Relaxed structures from a DFT study of W on Si's site at the C core of the basal 90° Shockley partial in SiC (P63mc)

They can include metastable forms and reference structures, such as a clean host or a free molecule. Learned potentials proposed many of the starting structures, and made any amorphous part.

The defect in the dipole's cell (C448Si447W, charge +2), relaxed in r2SCAN:
896
Lattice="19.5304 -20.1947 -1.4829 17.7455 20.1947 1.5496 0 0 12.3107" pbc="T T T"
C 7.033 -2.956 -0.065
Si 5.342 -2.251 -0.089
C 19.105 -17.969 -0.032
Si 20.898 -17.342 -0.031
C 15.69 -15.425 -0.014
C 20.984 -15.45 -0.008
Si 17.462 -14.802 -0.007
Si 22.772 -14.821 -0.001
C 17.5 -12.909 0.014
C 22.815 -12.919 0.024
Si 15.737 -12.279 0.014
Si 21.04 -12.284 0.022
Si 26.385 -12.304 0.045
C 10.429 -10.417 0.024
C 15.738 -10.398 0.032
C 21.053 -10.39 0.04
Si 13.965 -9.786 0.032
Si 19.273 -9.761 0.04
Si 24.618 -9.743 0.049
C 8.649 -7.953 0.007
C 13.944 -7.904 0.049
Si 10.423 -7.371 0.035
C 31.815 -5.315 0.028
Si 6.941 -4.85 -0.025
Si 28.18 -4.572 0.036
C 33.739 -2.81 -0.005
C 28.17 -2.6 0.001
Si 31.969 -2.148 -0.022
C 26.399 -10.392 0.051
C 19.251 -7.864 0.059
C 24.616 -7.828 0.064
C 29.974 -7.822 0.051
Si 15.701 -7.267 0.057
Si 21.024 -7.23 0.065
Si 26.4 -7.173 0.066
C 10.418 -5.514 0.056
C 15.649 -5.38 0.08
C 20.969 -5.338 0.086
C 26.384 -5.254 0.08
Si 12.153 -4.847 0.075
Si 17.399 -4.732 0.086
Si 22.739 -4.691 0.094
C 12.104 -2.951 0.114
C 17.28 -2.837 0.109
C 22.62 -2.798 0.123
Si 10.345 -2.498 0.113
Si 15.493 -2.228 0.114
Si 20.795 -2.187 0.116
Si 26.225 -2.074 0.131
C 15.258 -0.338 0.141
C 20.573 -0.303 0.136
Si 18.771 0.323 0.124
Si 13.451 0.276 0.163
Si 24.047 0.37 0.193
C 25.84 -0.219 0.3
C 9.952 -0.631 0.361
C 8.4 -0.53 1.175
C 29.623 -0.194 1.303
C 2.94 -0.316 1.418
Si 4.757 0.302 1.376
Si 31.413 0.386 1.425
C 4.938 2.188 1.437
Si 6.762 2.784 1.444
Si 18.244 -17.332 1.509
C 23.656 -15.468 1.535
C 18.329 -15.441 1.529
Si 14.833 -14.779 1.529
Si 20.108 -14.81 1.535
C 14.858 -12.895 1.55
Si 7.767 -7.359 1.54
C 7.783 -5.496 1.526
C 4.445 -2.871 1.456
C 31.001 -2.758 1.53
Si 7.906 -2.399 1.468
Si 2.714 -2.213 1.457
Si 34.671 -2.184 1.527
Si 29.21 -2.049 1.5
C 34.884 -0.291 1.49
Si 36.684 0.334 1.503
C 31.587 2.275 1.499
Si 33.36 2.881 1.513
Si 28.166 3.02 1.525
C 6.819 4.682 1.496
C 28.178 4.868 1.541
Si 29.948 5.448 1.539
C 12.207 9.78 1.549
Si 10.43 10.445 1.542
C 15.802 12.311 1.531
C 21.103 12.287 1.536
Si 17.586 12.933 1.529
Si 22.873 12.887 1.538
Si 12.243 12.978 1.528
C 17.648 14.826 1.509
C 22.916 14.771 1.517
Si 14.1 15.487 1.504
Si 19.436 15.452 1.505
C 19.561 17.351 1.476
Si 17.813 17.997 1.474
C 20.152 -12.912 1.556
C 25.488 -12.941 1.577
Si 13.092 -12.276 1.551
Si 18.383 -12.284 1.557
Si 23.709 -12.289 1.568
C 13.089 -10.408 1.567
C 18.39 -10.395 1.575
C 23.726 -10.387 1.584
Si 11.314 -9.814 1.566
Si 16.615 -9.769 1.575
Si 21.942 -9.752 1.583
Si 27.291 -9.741 1.594
C 11.304 -7.948 1.577
C 16.59 -7.877 1.594
C 21.929 -7.849 1.601
C 27.297 -7.816 1.601
Si 13.058 -7.311 1.591
Si 18.355 -7.245 1.601
Si 23.707 -7.207 1.606
Si 29.08 -7.166 1.589
C 13.024 -5.431 1.616
C 18.296 -5.356 1.622
C 23.666 -5.309 1.626
C 29.094 -5.234 1.577
Si 9.545 -4.944 1.597
Si 14.763 -4.769 1.623
Si 20.057 -4.714 1.629
Si 30.926 -4.657 1.564
Si 25.446 -4.643 1.63
C 9.57 -3.099 1.647
C 10.456 2.148 1.599
C 15.937 2.2 1.643
C 21.248 2.23 1.643
C 26.43 2.39 1.637
Si 12.348 2.79 1.63
Si 17.707 2.839 1.635
Si 22.988 2.877 1.643
C 12.229 4.673 1.596
C 17.613 4.726 1.608
C 22.92 4.761 1.609
Si 8.617 5.307 1.552
Si 14.029 5.338 1.598
Si 19.382 5.366 1.605
Si 24.664 5.43 1.596
C 8.635 7.226 1.552
C 13.99 7.24 1.576
C 19.339 7.258 1.583
C 24.642 7.301 1.578
C 29.954 7.319 1.559
Si 12.205 7.873 1.567
Si 17.56 7.882 1.577
Si 22.869 7.893 1.579
Si 28.18 7.917 1.562
C 17.551 9.772 1.557
C 22.857 9.767 1.564
Si 15.778 10.41 1.55
Si 21.09 10.397 1.557
Si 26.398 10.375 1.566
C 14.661 -2.872 1.652
C 19.933 -2.821 1.652
C 25.351 -2.744 1.667
Si 12.889 -2.305 1.667
Si 18.129 -2.204 1.651
Si 23.488 -2.156 1.667
C 12.556 -0.414 1.722
C 17.914 -0.317 1.665
C 23.217 -0.278 1.719
Si 16.108 0.309 1.672
Si 21.419 0.339 1.679
Si 26.623 0.544 1.881
W 10.575 0.202 1.962
Si 7.433 0.229 2.821
Si 28.833 0.548 2.806
C 5.612 -0.357 2.896
C 19.105 -17.97 3.046
Si 20.897 -17.343 3.048
C 7.017 -2.98 3.004
Si 5.329 -2.26 2.987
C 32.24 -0.262 2.978
Si 2.071 0.324 2.966
Si 34.037 0.349 3.024
C 7.665 2.111 2.985
C 2.241 2.214 2.987
C 34.207 2.239 3.05
C 29.008 2.395 3.042
Si 4.046 2.834 2.985
Si 30.767 2.942 3.045
Si 5.923 5.343 3.038
C 14.978 14.842 3.047
C 20.293 14.81 3.049
Si 22.071 15.421 3.047
Si 16.779 15.466 3.043
C 16.9 17.364 3.018
C 20.984 -15.45 3.07
C 15.69 -15.425 3.064
Si 17.462 -14.802 3.071
Si 22.771 -14.822 3.078
C 17.5 -12.909 3.092
C 22.815 -12.919 3.102
Si 15.737 -12.279 3.092
Si 21.04 -12.284 3.1
Si 26.385 -12.305 3.124
C 10.429 -10.417 3.101
C 15.737 -10.398 3.11
C 21.053 -10.39 3.118
C 26.399 -10.393 3.129
Si 13.965 -9.786 3.11
Si 19.273 -9.761 3.118
Si 24.618 -9.743 3.127
C 8.649 -7.952 3.085
C 13.943 -7.904 3.128
C 19.251 -7.864 3.136
C 24.616 -7.828 3.142
C 29.974 -7.822 3.129
Si 10.422 -7.369 3.116
Si 15.701 -7.266 3.137
Si 21.024 -7.23 3.143
Si 26.4 -7.173 3.143
C 10.414 -5.51 3.139
C 31.815 -5.315 3.105
Si 6.934 -4.863 3.051
Si 28.18 -4.572 3.114
C 33.739 -2.81 3.072
C 28.17 -2.6 3.079
Si 31.969 -2.149 3.056
C 9.522 4.638 3.113
C 14.932 4.708 3.144
C 20.274 4.738 3.149
C 25.545 4.832 3.135
C 30.812 4.816 3.073
Si 11.321 5.308 3.132
Si 16.713 5.356 3.141
Si 22.031 5.382 3.144
Si 27.301 5.464 3.09
C 11.309 7.222 3.107
C 16.67 7.252 3.119
C 21.995 7.268 3.122
C 27.295 7.326 3.1
Si 9.53 7.875 3.092
Si 14.886 7.877 3.113
Si 20.22 7.884 3.118
Si 25.52 7.91 3.113
C 9.537 9.792 3.082
C 14.882 9.773 3.092
C 20.208 9.769 3.099
C 25.511 9.773 3.107
Si 13.106 10.421 3.086
Si 18.439 10.405 3.092
Si 23.738 10.383 3.1
C 13.128 12.33 3.069
C 18.46 12.301 3.071
C 23.74 12.26 3.082
Si 14.921 12.947 3.066
Si 20.235 12.918 3.071
C 15.647 -5.379 3.16
C 20.969 -5.338 3.163
C 26.384 -5.254 3.158
Si 12.146 -4.838 3.16
Si 17.397 -4.732 3.165
Si 22.739 -4.691 3.171
C 12.086 -2.939 3.203
C 17.275 -2.836 3.187
C 22.62 -2.798 3.201
Si 10.32 -2.464 3.219
Si 15.485 -2.229 3.196
Si 20.795 -2.187 3.194
Si 26.226 -2.074 3.209
C 15.232 -0.34 3.214
C 20.572 -0.303 3.213
Si 18.77 0.323 3.201
C 13.236 2.166 3.187
C 18.604 2.215 3.178
C 23.866 2.26 3.189
Si 9.498 2.73 3.165
Si 15.028 2.821 3.176
Si 20.359 2.852 3.177
Si 25.57 2.97 3.174
Si 13.41 0.276 3.277
Si 24.047 0.37 3.271
C 25.84 -0.219 3.377
C 9.718 -0.576 3.634
C 8.26 -0.587 4.233
C 29.623 -0.194 4.38
C 4.44 -2.875 4.535
Si 2.71 -2.215 4.536
C 2.929 -0.318 4.498
Si 4.739 0.299 4.467
Si 31.413 0.386 4.503
C 4.929 2.186 4.519
Si 6.752 2.783 4.538
C 18.011 19.892 4.524
Si 18.244 -17.333 4.587
C 23.655 -15.468 4.614
C 18.329 -15.442 4.607
Si 14.833 -14.779 4.606
Si 20.108 -14.811 4.613
C 14.858 -12.895 4.627
C 20.152 -12.913 4.634
Si 13.092 -12.276 4.629
Si 18.383 -12.284 4.634
Si 23.709 -12.289 4.646
C 13.089 -10.408 4.645
Si 11.314 -9.813 4.643
Si 7.767 -7.358 4.619
C 7.781 -5.494 4.605
Si 30.926 -4.657 4.641
C 31.001 -2.758 4.608
Si 7.864 -2.424 4.55
Si 34.671 -2.184 4.605
Si 29.21 -2.049 4.578
C 34.884 -0.291 4.568
Si 36.684 0.334 4.582
C 31.587 2.274 4.576
Si 33.36 2.881 4.591
Si 28.166 3.02 4.603
C 6.816 4.682 4.576
C 28.178 4.868 4.618
Si 8.617 5.302 4.643
Si 29.948 5.448 4.617
C 8.635 7.224 4.63
C 29.954 7.319 4.637
Si 12.205 7.871 4.645
Si 28.18 7.917 4.64
C 12.207 9.78 4.627
C 17.551 9.772 4.634
C 22.857 9.767 4.641
Si 10.43 10.445 4.62
Si 15.778 10.41 4.628
Si 21.089 10.396 4.635
Si 26.398 10.375 4.645
C 15.801 12.311 4.608
C 21.101 12.285 4.614
Si 17.585 12.933 4.606
Si 22.871 12.883 4.616
Si 12.243 12.978 4.606
C 17.647 14.826 4.586
C 22.911 14.765 4.594
Si 14.101 15.487 4.582
Si 19.435 15.452 4.582
C 19.559 17.351 4.552
Si 17.811 17.996 4.551
C 25.487 -12.941 4.655
C 18.39 -10.395 4.653
C 23.725 -10.387 4.661
Si 16.615 -9.769 4.653
Si 21.942 -9.752 4.661
Si 27.291 -9.741 4.672
C 11.303 -7.947 4.654
C 16.59 -7.877 4.672
C 21.929 -7.849 4.678
C 27.297 -7.816 4.679
Si 13.058 -7.308 4.669
Si 18.355 -7.245 4.678
Si 23.708 -7.207 4.684
Si 29.08 -7.166 4.667
C 13.022 -5.429 4.695
C 18.296 -5.356 4.699
C 23.666 -5.309 4.704
C 29.094 -5.233 4.654
Si 9.545 -4.932 4.682
Si 14.757 -4.76 4.703
Si 20.056 -4.714 4.706
Si 25.446 -4.643 4.707
C 9.554 -3.083 4.744
C 14.649 -2.861 4.732
C 19.932 -2.82 4.729
C 25.351 -2.744 4.745
Si 18.128 -2.203 4.728
Si 23.488 -2.155 4.744
C 17.91 -0.317 4.737
C 10.501 2.092 4.715
C 15.933 2.2 4.719
C 21.248 2.23 4.72
C 26.43 2.39 4.715
Si 12.306 2.783 4.721
Si 17.704 2.839 4.712
Si 22.988 2.877 4.721
C 12.234 4.675 4.676
C 17.613 4.725 4.685
C 22.92 4.761 4.687
Si 14.024 5.338 4.678
Si 19.381 5.366 4.683
Si 24.664 5.43 4.673
C 13.991 7.241 4.654
C 19.338 7.258 4.66
C 24.642 7.301 4.655
Si 17.56 7.881 4.655
Si 22.869 7.893 4.657
Si 12.87 -2.272 4.758
C 12.543 -0.382 4.834
C 23.217 -0.278 4.796
Si 16.1 0.309 4.75
Si 21.419 0.339 4.755
Si 10.694 0.206 5.021
Si 26.624 0.544 4.959
Si 7.447 0.211 5.869
Si 28.833 0.548 5.884
C 5.607 -0.361 5.974
Si 2.068 0.323 6.048
C 19.104 -17.97 6.125
Si 20.897 -17.343 6.127
C 20.983 -15.45 6.149
C 15.69 -15.425 6.142
Si 17.462 -14.802 6.149
Si 6.929 -4.866 6.134
C 7.003 -2.991 6.092
C 33.739 -2.81 6.15
Si 5.323 -2.26 6.068
Si 31.969 -2.149 6.134
C 32.24 -0.262 6.056
Si 34.038 0.349 6.102
C 7.675 2.105 6.054
C 2.239 2.214 6.067
C 34.207 2.239 6.128
C 29.008 2.394 6.12
Si 4.044 2.833 6.066
Si 30.767 2.942 6.123
Si 5.922 5.343 6.117
C 13.128 12.33 6.147
C 18.458 12.3 6.149
Si 14.921 12.947 6.144
Si 20.234 12.917 6.149
C 14.978 14.842 6.124
C 20.291 14.808 6.126
Si 22.068 15.418 6.125
Si 16.779 15.466 6.121
C 16.899 17.364 6.096
Si 22.771 -14.822 6.156
C 17.5 -12.909 6.169
C 22.814 -12.919 6.18
Si 15.737 -12.279 6.17
Si 21.04 -12.284 6.177
Si 26.386 -12.306 6.201
C 10.429 -10.417 6.179
C 15.737 -10.398 6.188
C 21.053 -10.39 6.195
C 26.399 -10.393 6.207
Si 13.965 -9.785 6.188
Si 19.273 -9.761 6.195
Si 24.618 -9.743 6.205
C 8.649 -7.952 6.163
C 13.944 -7.904 6.205
C 19.252 -7.864 6.214
C 24.616 -7.828 6.219
C 29.974 -7.822 6.206
Si 10.422 -7.366 6.193
Si 15.7 -7.264 6.213
Si 21.024 -7.23 6.22
Si 26.4 -7.173 6.221
C 10.415 -5.51 6.216
C 15.646 -5.377 6.236
C 20.969 -5.338 6.24
C 26.384 -5.254 6.235
C 31.815 -5.315 6.183
Si 12.143 -4.83 6.238
Si 17.396 -4.731 6.242
Si 22.739 -4.691 6.248
Si 28.18 -4.572 6.191
C 28.17 -2.6 6.156
Si 9.53 2.705 6.221
C 9.524 4.629 6.192
C 14.934 4.71 6.221
C 20.274 4.738 6.226
C 25.545 4.832 6.213
C 30.812 4.816 6.15
Si 11.32 5.305 6.208
Si 16.712 5.356 6.219
Si 22.031 5.382 6.222
Si 27.3 5.464 6.168
C 11.31 7.222 6.185
C 16.671 7.253 6.196
C 21.995 7.268 6.199
C 27.295 7.326 6.177
Si 9.531 7.875 6.171
Si 14.887 7.877 6.19
Si 20.22 7.884 6.196
Si 25.52 7.91 6.19
C 9.537 9.792 6.159
C 14.883 9.774 6.17
C 20.207 9.768 6.176
C 25.511 9.773 6.184
Si 13.106 10.421 6.163
Si 18.439 10.404 6.17
Si 23.738 10.383 6.178
C 23.74 12.26 6.16
C 12.084 -2.938 6.283
C 17.276 -2.836 6.264
C 22.62 -2.798 6.278
Si 10.326 -2.415 6.316
Si 15.486 -2.223 6.273
Si 20.795 -2.187 6.27
Si 26.226 -2.074 6.286
C 15.245 -0.336 6.295
C 20.572 -0.303 6.288
Si 13.426 0.279 6.345
Si 18.769 0.323 6.276
Si 24.047 0.37 6.348
C 13.24 2.17 6.265
C 18.603 2.215 6.254
C 23.866 2.26 6.266
Si 15.022 2.822 6.254
Si 20.358 2.852 6.253
Si 25.57 2.97 6.252
C 25.84 -0.219 6.455
C 9.887 -0.578 6.623
C 8.315 -0.562 7.267
C 29.623 -0.194 7.458
Si 4.748 0.297 7.541
C 4.437 -2.875 7.616
Si 7.889 -2.399 7.608
Si 2.711 -2.214 7.616
C 2.932 -0.317 7.579
C 34.884 -0.291 7.647
Si 31.413 0.386 7.581
C 4.935 2.186 7.595
Si 6.766 2.778 7.603
C 19.558 17.35 7.632
Si 17.811 17.996 7.63
C 18.009 19.892 7.604
Si 18.243 -17.332 7.665
C 23.656 -15.469 7.691
C 18.329 -15.441 7.685
Si 14.833 -14.779 7.684
Si 20.108 -14.81 7.69
C 14.858 -12.895 7.705
C 20.152 -12.912 7.712
C 25.487 -12.94 7.732
Si 13.092 -12.276 7.706
Si 18.383 -12.283 7.712
Si 23.709 -12.289 7.724
C 13.089 -10.408 7.722
C 18.39 -10.394 7.73
C 23.725 -10.386 7.739
Si 11.315 -9.814 7.72
Si 16.615 -9.768 7.73
Si 21.942 -9.752 7.738
Si 27.291 -9.74 7.749
C 11.304 -7.949 7.73
C 16.59 -7.877 7.749
Si 7.766 -7.358 7.697
Si 13.058 -7.307 7.745
Si 29.08 -7.165 7.744
C 7.781 -5.497 7.683
C 29.094 -5.233 7.732
Si 30.926 -4.657 7.719
C 31.001 -2.757 7.686
Si 34.671 -2.184 7.683
Si 29.21 -2.049 7.655
Si 36.685 0.334 7.662
C 31.587 2.274 7.654
Si 33.36 2.881 7.668
Si 28.166 3.019 7.68
C 6.818 4.681 7.652
C 28.178 4.868 7.696
Si 8.621 5.299 7.713
Si 29.948 5.448 7.694
C 8.636 7.224 7.707
C 13.992 7.241 7.731
C 19.339 7.258 7.738
C 24.642 7.301 7.733
C 29.954 7.319 7.714
Si 12.206 7.872 7.722
Si 17.56 7.882 7.732
Si 22.869 7.893 7.735
Si 28.18 7.917 7.718
C 12.207 9.781 7.704
C 17.551 9.772 7.712
C 22.856 9.767 7.719
Si 10.431 10.446 7.697
Si 15.778 10.41 7.705
Si 21.088 10.395 7.712
Si 26.398 10.375 7.722
C 15.801 12.311 7.686
C 21.099 12.283 7.692
Si 17.585 12.932 7.684
Si 22.869 12.881 7.694
Si 12.243 12.979 7.683
C 17.646 14.826 7.664
C 22.907 14.761 7.673
Si 14.101 15.487 7.66
Si 19.434 15.451 7.661
C 21.929 -7.849 7.756
C 27.297 -7.815 7.756
Si 18.355 -7.245 7.755
Si 23.707 -7.206 7.761
C 13.023 -5.429 7.77
C 18.297 -5.356 7.776
C 23.666 -5.308 7.781
Si 9.543 -4.929 7.756
Si 14.758 -4.759 7.779
Si 20.057 -4.714 7.783
Si 25.446 -4.643 7.785
C 9.558 -3.093 7.817
C 14.655 -2.862 7.809
C 19.934 -2.821 7.806
C 25.351 -2.744 7.822
Si 12.878 -2.267 7.828
Si 18.13 -2.203 7.804
Si 23.487 -2.156 7.822
C 17.918 -0.317 7.816
Si 16.112 0.31 7.824
Si 21.418 0.339 7.832
C 10.509 2.086 7.797
C 15.936 2.202 7.796
C 21.247 2.23 7.797
C 26.43 2.39 7.793
Si 12.307 2.778 7.794
Si 17.704 2.839 7.789
Si 22.988 2.877 7.798
C 12.236 4.675 7.753
C 17.614 4.726 7.763
C 22.92 4.761 7.765
Si 14.024 5.338 7.754
Si 19.381 5.366 7.76
Si 24.664 5.43 7.751
C 12.578 -0.379 7.908
C 23.216 -0.278 7.873
Si 10.715 0.19 8.044
Si 26.623 0.544 8.037
Si 7.49 0.213 8.921
C 5.63 -0.357 9.045
Si 28.833 0.548 8.961
Si 5.333 -2.253 9.14
C 32.24 -0.262 9.134
Si 2.076 0.323 9.127
C 7.685 2.109 9.129
C 2.242 2.214 9.145
Si 4.049 2.832 9.14
C 19.105 -17.969 9.202
Si 20.898 -17.342 9.203
C 15.69 -15.425 9.219
C 20.984 -15.45 9.226
Si 17.462 -14.802 9.226
Si 22.772 -14.821 9.232
C 17.5 -12.909 9.247
Si 15.737 -12.279 9.247
C 8.649 -7.953 9.241
Si 6.934 -4.856 9.206
C 7.016 -2.975 9.161
C 33.739 -2.81 9.228
C 28.17 -2.6 9.234
Si 31.969 -2.149 9.211
Si 34.037 0.349 9.18
C 34.207 2.239 9.205
C 29.008 2.394 9.197
Si 30.767 2.942 9.2
C 30.812 4.816 9.228
Si 5.923 5.343 9.19
Si 27.3 5.464 9.246
Si 9.531 7.877 9.245
C 9.538 9.794 9.236
C 14.883 9.774 9.247
Si 13.107 10.422 9.24
Si 18.439 10.405 9.248
C 13.128 12.331 9.225
C 18.458 12.3 9.227
C 23.74 12.259 9.238
Si 14.921 12.947 9.221
Si 20.233 12.917 9.226
C 14.978 14.842 9.202
C 20.29 14.808 9.205
Si 22.067 15.419 9.204
Si 16.78 15.466 9.199
C 16.9 17.364 9.175
C 22.815 -12.919 9.257
Si 21.04 -12.284 9.255
Si 26.385 -12.303 9.277
C 10.429 -10.417 9.256
C 15.738 -10.398 9.265
C 21.053 -10.39 9.273
C 26.399 -10.391 9.284
Si 13.965 -9.786 9.264
Si 19.273 -9.76 9.273
Si 24.618 -9.742 9.282
C 13.944 -7.905 9.281
C 19.252 -7.864 9.291
C 24.616 -7.828 9.297
C 29.974 -7.822 9.284
Si 10.423 -7.369 9.268
Si 15.701 -7.265 9.29
Si 21.024 -7.23 9.298
Si 26.4 -7.173 9.299
C 10.417 -5.515 9.289
C 15.649 -5.378 9.312
C 20.969 -5.338 9.318
C 26.384 -5.254 9.313
C 31.815 -5.315 9.261
Si 12.145 -4.832 9.311
Si 17.398 -4.731 9.319
Si 22.739 -4.691 9.326
Si 28.18 -4.572 9.269
C 17.281 -2.837 9.341
Si 15.493 -2.224 9.346
Si 20.795 -2.187 9.348
C 13.248 2.172 9.344
C 18.604 2.215 9.332
C 23.865 2.26 9.344
Si 9.536 2.706 9.278
Si 15.027 2.824 9.329
Si 20.359 2.852 9.331
Si 25.57 2.97 9.329
C 9.527 4.632 9.268
C 14.936 4.712 9.299
C 20.275 4.738 9.304
C 25.545 4.832 9.291
Si 11.321 5.308 9.28
Si 16.714 5.357 9.296
Si 22.031 5.382 9.299
C 11.31 7.224 9.262
C 16.671 7.253 9.274
C 21.995 7.268 9.277
C 27.295 7.326 9.255
Si 14.887 7.878 9.267
Si 20.221 7.884 9.274
Si 25.52 7.91 9.268
C 20.208 9.768 9.255
C 25.511 9.773 9.262
Si 23.737 10.383 9.256
C 12.09 -2.941 9.355
C 22.62 -2.798 9.356
Si 10.331 -2.42 9.374
Si 26.225 -2.074 9.364
C 15.262 -0.335 9.372
C 20.574 -0.303 9.367
Si 13.451 0.282 9.405
Si 18.772 0.323 9.354
Si 24.046 0.37 9.426
C 25.84 -0.219 9.532
C 9.908 -0.582 9.675
C 8.332 -0.549 10.353
C 29.622 -0.194 10.536
Si 4.775 0.297 10.615
Si 18.243 -17.332 10.742
C 4.449 -2.87 10.695
Si 7.896 -2.389 10.68
Si 2.718 -2.213 10.694
Si 29.21 -2.049 10.733
C 2.95 -0.316 10.659
C 34.884 -0.291 10.724
Si 36.685 0.334 10.738
Si 31.412 0.386 10.658
C 4.942 2.187 10.672
C 31.587 2.274 10.732
Si 6.767 2.782 10.669
Si 33.36 2.881 10.746
C 6.819 4.683 10.727
C 17.647 14.826 10.742
Si 14.101 15.487 10.737
Si 19.436 15.452 10.739
C 19.56 17.351 10.712
Si 17.813 17.996 10.71
C 18.014 19.892 10.684
C 23.657 -15.468 10.768
C 18.329 -15.441 10.762
Si 14.833 -14.779 10.762
Si 20.108 -14.81 10.768
C 14.858 -12.895 10.783
C 20.152 -12.912 10.79
C 25.488 -12.941 10.81
Si 13.092 -12.276 10.784
Si 18.383 -12.283 10.789
Si 23.709 -12.289 10.801
C 13.089 -10.408 10.8
C 18.39 -10.394 10.808
C 23.726 -10.386 10.817
Si 11.315 -9.814 10.798
Si 16.615 -9.769 10.808
Si 21.942 -9.752 10.816
Si 27.291 -9.74 10.826
C 11.305 -7.949 10.808
C 16.59 -7.878 10.826
C 21.929 -7.849 10.834
C 27.297 -7.815 10.834
Si 7.766 -7.357 10.774
Si 13.059 -7.311 10.821
Si 18.355 -7.245 10.833
Si 23.707 -7.206 10.839
Si 29.08 -7.166 10.822
C 7.78 -5.493 10.76
C 13.026 -5.433 10.844
C 29.094 -5.233 10.81
Si 9.544 -4.941 10.824
Si 30.926 -4.657 10.797
C 31.001 -2.757 10.763
Si 34.671 -2.184 10.761
Si 28.166 3.019 10.758
C 12.238 4.678 10.83
C 17.614 4.727 10.841
C 22.92 4.761 10.842
C 28.178 4.868 10.774
Si 8.617 5.312 10.778
Si 14.027 5.34 10.829
Si 19.382 5.367 10.838
Si 24.664 5.43 10.829
Si 29.948 5.448 10.772
C 8.634 7.231 10.782
C 13.992 7.242 10.809
C 19.339 7.259 10.816
C 24.642 7.301 10.811
C 29.954 7.319 10.792
Si 12.207 7.873 10.798
Si 17.561 7.882 10.81
Si 22.869 7.893 10.812
Si 28.18 7.917 10.795
C 12.207 9.781 10.782
C 17.551 9.772 10.79
C 22.856 9.767 10.797
Si 10.43 10.446 10.775
Si 15.778 10.41 10.783
Si 21.089 10.396 10.79
Si 26.398 10.375 10.8
C 15.801 12.311 10.764
C 21.101 12.285 10.769
Si 17.585 12.933 10.762
Si 22.871 12.885 10.771
Si 12.243 12.979 10.761
C 22.911 14.766 10.75
C 18.297 -5.356 10.854
C 23.666 -5.308 10.859
Si 14.762 -4.762 10.854
Si 20.057 -4.714 10.861
Si 25.446 -4.643 10.863
C 9.56 -3.104 10.877
C 14.661 -2.865 10.884
C 19.935 -2.821 10.885
C 25.351 -2.744 10.9
Si 12.888 -2.276 10.892
Si 18.132 -2.204 10.882
Si 23.487 -2.156 10.9
C 17.92 -0.317 10.896
Si 16.117 0.309 10.901
Si 21.418 0.339 10.911
C 10.517 2.089 10.874
C 15.939 2.201 10.874
C 21.247 2.23 10.876
C 26.43 2.39 10.87
Si 12.316 2.786 10.866
Si 17.707 2.84 10.867
Si 22.988 2.877 10.876
C 12.601 -0.383 10.97
C 23.216 -0.278 10.951
Si 10.778 0.203 11.045
Si 26.623 0.544 11.114
Si 7.53 0.233 12.005
Si 28.833 0.548 12.039
C 5.663 -0.354 12.136
C 32.24 -0.262 12.211
Si 2.075 0.324 12.199
C 7.69 2.121 12.207
C 2.243 2.215 12.221
Si 4.049 2.834 12.215
Si 34.037 0.35 12.257
C 34.207 2.239 12.283
C 29.008 2.394 12.275
Si 9.512 2.756 12.312
Si 30.767 2.942 12.278
C 9.522 4.654 12.333
C 30.812 4.816 12.306
Si 5.924 5.343 12.267
Si 27.3 5.464 12.324
C 11.311 7.226 12.34
C 27.295 7.326 12.333
Si 9.53 7.877 12.323
Si 14.887 7.878 12.344
Si 25.52 7.91 12.346
C 9.537 9.793 12.315
C 14.883 9.774 12.326
C 20.208 9.769 12.332
C 25.511 9.773 12.34
Si 13.106 10.421 12.319
Si 18.439 10.405 12.326
Si 23.738 10.383 12.333
C 13.128 12.331 12.303
C 18.46 12.301 12.305
C 23.74 12.26 12.315
Si 14.921 12.947 12.299
Si 20.235 12.919 12.304
C 14.978 14.842 12.28
C 20.294 14.81 12.283
Si 22.072 15.423 12.281
Si 16.78 15.467 12.277
C 16.899 17.364 12.252
C 13.249 2.167 12.42
C 18.604 2.215 12.411
C 23.866 2.26 12.422
Si 15.035 2.823 12.407
Si 20.359 2.852 12.41
Si 25.57 2.97 12.407
C 14.935 4.71 12.376
C 20.275 4.738 12.382
C 25.545 4.832 12.368
Si 11.321 5.314 12.352
Si 16.715 5.357 12.374
Si 22.032 5.382 12.377
C 16.671 7.253 12.352
C 21.995 7.268 12.355
Si 20.221 7.884 12.352
C 18.014 19.893 13.759
